Computed values

formation of [Zr(C$_{9}$H$_{6}$NO)(OH)(H$_{2}$O)$_{4}$]²⁺ from [Zr(OH)$_{2}$(H$_{2}$O)$_{6}$]²⁺ and C$_{9}$H$_{7}$NO with release of 3 H$_{2}$O in aqueous solution, ligand, in any protonation state: 8-hydroxyquinolinate | r2SCAN-D4/SMD//B3LYP-D4 with no outer waters (remark: not checked against measurements, and ωB97M-V/SMD's mean absolute error on binding constants is 9.3 log units) | logarithmic equilibrium constant log K at 25 °C 6.9
the aqueous equilibrium [Zr(OH)2(H2O)6]²⁺ + C2H6O2 ⇌ [Zr(C2H5O2)(OH)(H2O)5]²⁺ + 2 H2O, ligand, in any protonation state: ethylene glycol | r2SCAN-D4/SMD//B3LYP-D4 with 12 explicit outer waters (remark: not checked against measurements, and ωB97M-V/SMD's mean absolute error on binding constants is 2.5 log units) | logarithmic equilibrium constant log K at 25 °C 2.4